Computed values

MnHgNaCl6 (C2/c, monoclinic) by r²SCAN+U+rVV10 => mean Mn spin magnetic moment including the spin polarization it induces 4 Bohr magnetons
FeB2O4 (P-1) by r²SCAN+U => mean Fe spin magnetic moment including the spin polarization it induces 4 Bohr magnetons
Mn2EuSb2 (P-3m1, trigonal) by r²SCAN+U => mean Eu spin magnetic moment including the spin polarization it induces 7.03 Bohr magnetons, mean Mn spin magnetic moment including the spin polarization it induces 4.67 Bohr magnetons
TcTl3F7 (Cm, monoclinic) by r²SCAN+rVV10 => mean Tc spin magnetic moment including the spin polarization it induces 3 Bohr magnetons
FeGeF6 (P-1, triclinic) by r²SCAN+U => mean Fe spin magnetic moment including the spin polarization it induces 4 Bohr magnetons
Ni6Y12Sb (Im-3, cubic) by r²SCAN => mean Ni spin magnetic moment including the spin polarization it induces 0.19 Bohr magnetons
Ba2MnS3 (Pnma) by r²SCAN => mean Mn spin magnetic moment including the spin polarization it induces 4.92 Bohr magnetons
RuCrTlO6 (P312, trigonal) by r²SCAN => mean Cr spin magnetic moment including the spin polarization it induces 1.83 Bohr magnetons, mean Ru spin magnetic moment including the spin polarization it induces 2.64 Bohr magnetons
PdZn2K3F9 (P-3m1, trigonal) by r²SCAN => mean Pd spin magnetic moment including the spin polarization it induces 2 Bohr magnetons
Ba8Ni2Rh (C2/m) by r²SCAN => mean Ni spin magnetic moment including the spin polarization it induces 0.24 Bohr magnetons
Al8Mn4Lu (I4/mmm, tetragonal) by r²SCAN (remark: With all its spins parallel, the crystal lies 31 meV per spin above this order in r2SCAN, which is far less than in the model. So its spins don't follow the model, and none of these values can be relied on) => mean Mn spin magnetic moment including the spin polarization it induces 2.44 Bohr magnetons
CaVSi2O6 (C2/c) by r²SCAN+U => mean V spin magnetic moment including the spin polarization it induces 3 Bohr magnetons
RuFeBaP2 (I-4m2, tetragonal) by r²SCAN (remark: With all its spins parallel, the crystal lies 129 meV per spin above this order in r2SCAN, which is far less than in the model. So its spins don't follow the model, and none of these values can be relied on) => mean Fe spin magnetic moment including the spin polarization it induces 1.76 Bohr magnetons
FeV3 (Fm-3m, cubic) by r²SCAN => mean Fe spin magnetic moment including the spin polarization it induces 1.51 Bohr magnetons
CoNaCl3 (C2/c, monoclinic) by r²SCAN+U+rVV10 => mean Co spin magnetic moment including the spin polarization it induces 3 Bohr magnetons
NiRh2Ir2 (Immm) by r²SCAN => mean Ni spin magnetic moment including the spin polarization it induces 0.42 Bohr magnetons
ThMnRa2O6 (Fm-3m, cubic) by r²SCAN+U => mean Mn spin magnetic moment including the spin polarization it induces 3 Bohr magnetons
FeGeSbO6 (P42nm) by r²SCAN+U => mean Fe spin magnetic moment including the spin polarization it induces 5 Bohr magnetons
MnAgCsSe2 (I-4m2, tetragonal) by r²SCAN => mean Mn spin magnetic moment including the spin polarization it induces 4.89 Bohr magnetons
CrAcSrO4 (I4mm, tetragonal) by r²SCAN => mean Cr spin magnetic moment including the spin polarization it induces 2.93 Bohr magnetons
RuAgO3 (R-3, rhombohedral) by r²SCAN => mean Ru spin magnetic moment including the spin polarization it induces 2.46 Bohr magnetons
NiMgO2 (R-3m, rhombohedral) by r²SCAN+U => mean Ni spin magnetic moment including the spin polarization it induces 2 Bohr magnetons
FeSrKCl5 (C2/c, monoclinic) by r²SCAN+U+rVV10 => mean Fe spin magnetic moment including the spin polarization it induces 4 Bohr magnetons
CoNb2O6 (Pbcn) by r²SCAN+U => mean Co spin magnetic moment including the spin polarization it induces 3 Bohr magnetons
ilmenite-type MnCoO3 by r²SCAN => mean Co spin magnetic moment including the spin polarization it induces 2.89 Bohr magnetons, mean Mn spin magnetic moment including the spin polarization it induces 2.89 Bohr magnetons
LiFeMo2O8 (P-1) by r²SCAN+U => mean Fe spin magnetic moment including the spin polarization it induces 5 Bohr magnetons
RbEu2Br5 (I4/mcm) by r²SCAN+U => mean Eu spin magnetic moment including the spin polarization it induces 6.97 Bohr magnetons
CuSr2O2I2 (I4/mmm, tetragonal) by r²SCAN => mean Cu spin magnetic moment including the spin polarization it induces 0.64 Bohr magnetons
VCa3I8 (R-3m, rhombohedral) by r²SCAN+U+rVV10 => mean V spin magnetic moment including the spin polarization it induces 3 Bohr magnetons
ZnCuBa2O4 (P4/mmm, tetragonal) by r²SCAN => mean Cu spin magnetic moment including the spin polarization it induces 0.59 Bohr magnetons
VPd4Au (Pmmm) by r²SCAN => mean V spin magnetic moment including the spin polarization it induces 1.54 Bohr magnetons
V4FeNiO12 (C2, monoclinic) by r²SCAN+U => mean Ni spin magnetic moment including the spin polarization it induces 2 Bohr magnetons, mean Fe spin magnetic moment including the spin polarization it induces 4 Bohr magnetons